According to BLYP, Y3AlTe6 (space group #148) (remark: doubtful: it includes the strain energy of another functional's geometry) has an E_form of -1.18 eV atom⁻¹.
According to hybrid DFT (HSE06), Sc4AsTe3 (space group #65) (remark: doubtful: it includes the strain energy of another functional's geometry) has an E_form of -1.38 eV atom⁻¹.
According to hybrid DFT (HSE06), CaNi2AlIn (space group #119) (remark: doubtful: it includes the strain energy of another functional's geometry) has an E_form of -0.28 eV atom⁻¹.
According to DFT (r2SCAN), CaMgRh2Si2 (space group #164) has an E_form of -0.79 eV atom⁻¹.
At the DFT-PBEsol level, W4CoGaS8 (space group F-43m) shows an E_form of -0.64 eV atom⁻¹.
According to DFT-PBEsol, MnAl6Ge2 (space group #189) has an E_form of -0.09 eV atom⁻¹.
At the PET-MAD-S 1.6 (machine-learned potential) level, In3AuSb4 (space group P4/mmm) shows an E_form of -0.01 eV atom⁻¹.
According to DFT-PBEsol, Ba2CdF6 (space group I4/mmm) has an E_form of -3.21 eV atom⁻¹.